Computed values

We ran r²SCAN on the (010) surface of Sc6PAs5 (C2/m) (17.1 Å film) and found that its mean nearest-neighbor separation is 2.676 Å, its film thickness t from the outermost nuclear positions is 15.71 Å and its shortest nearest-neighbor distance is 2.551 Å. When a Ta2Nb2Ru(110) slab (I4/mmm) (4.5 Å film) is calculated with r²SCAN, the mean nearest-neighbor separation is 2.603 Å, the film thickness t from the outermost nuclear positions is 2.249 Å and the shortest nearest-neighbor distance is 2.522 Å. We ran r2SCAN+rVV10 on a 2D form of MnGeSe4 (P2/m) (1 layer) and found that its mean nearest-neighbor separation is 2.487 Å, its height difference Δz between the highest and lowest atoms is 2.921 Å, its lattice parameter along the a axis is 3.510 Å and its cell length b is 6.238 Å. When a Zr2AuB2(110) slab (Cmmm) (6.1 Å film) is calculated with r²SCAN, the mean nearest-neighbor separation is 2.112 Å, the film thickness t from the outermost nuclear positions is 5.214 Å and the shortest nearest-neighbor distance is 1.671 Å. When the (10-10) surface of Hf3Au2CuAl3 (P-62m) (5.8 Å film) is calculated with r²SCAN, the mean nearest-neighbor separation is 2.590 Å, the film thickness t from the outermost nuclear positions is 4.217 Å and the shortest nearest-neighbor distance is 2.585 Å. We ran r²SCAN on a Mg6AuBi2(10-10) slab (P-62m) (19.8 Å film) and found that its mean nearest-neighbor separation is 2.814 Å, its film thickness t from the outermost nuclear positions is 17.86 Å and its shortest nearest-neighbor distance is 2.724 Å. We ran r²SCAN on the (101) surface of Ta2Rh2In (I4/mmm) (9.3 Å film) and found that its mean nearest-neighbor separation is 2.648 Å, its film thickness t from the outermost nuclear positions is 8.376 Å and its shortest nearest-neighbor distance is 2.557 Å. We ran HSE on a Rb2Se5(010) slab (C2/m) (17.0 Å film) and found that its mean nearest-neighbor separation is 2.679 Å, its film thickness t from the outermost nuclear positions is 16.64 Å and its shortest nearest-neighbor distance is 2.327 Å. We ran r²SCAN on a ScVB4(11-20) slab (P6/mmm) (4.5 Å film) and found that its mean nearest-neighbor separation is 1.942 Å, its film thickness t from the outermost nuclear positions is 3.406 Å and its shortest nearest-neighbor distance is 1.696 Å. When an AuCrTe2(10-10) slab (R-3m) (4.6 Å film) is calculated with GGA-PBEsol, the mean nearest-neighbor separation is 2.599 Å, the film thickness t from the outermost nuclear positions is 3.985 Å and the shortest nearest-neighbor distance is 2.559 Å. We ran r²SCAN on a Ti5Nb2(001) slab (C2/c) (10.7 Å film) and found that its mean nearest-neighbor separation is 2.662 Å and its shortest nearest-neighbor distance is 2.562 Å. When a 2D form of PdZrWSe6 (Cm) (2 layers) is calculated with r2SCAN+D3(BJ), the mean nearest-neighbor separation is 2.526 Å, the height difference Δz between the highest and lowest atoms is 10.02 Å and the average interlayer spacing is 6.133 Å. When a 2D form of zirconium triselenide (P21/m) (1 layer) is calculated with r2SCAN+D3(BJ), the mean nearest-neighbor separation is 2.539 Å, the height difference Δz between the highest and lowest atoms is 6.212 Å, the lattice parameter along the a axis is 3.760 Å and the cell length b is 5.443 Å. We ran GGA-PBEsol on a CoPtNi3(110) slab (I4mm) (7.3 Å film) and found that its mean nearest-neighbor separation is 2.394 Å, its film thickness t from the outermost nuclear positions is 5.703 Å and its shortest nearest-neighbor distance is 2.333 Å. We ran GGA-PBEsol on a slab model of the (110) surface of MnPd4Cu4 (about 11 Å thick (on the ordered crystal's own axes), with Ag for the outermost Cu) and found that its mean nearest-neighbor separation is 2.572 Å, its height difference Δz between the highest and lowest atoms is 9.692 Å and its first-neighbor distance from a substitutional site to the film's host atoms is 2.679 Å. We ran r²SCAN on a CoPd2Al3(101) slab (P4/mmm) (11.1 Å film) and found that its mean nearest-neighbor separation is 2.494 Å, its film thickness t from the outermost nuclear positions is 10.05 Å and its shortest nearest-neighbor distance is 2.364 Å.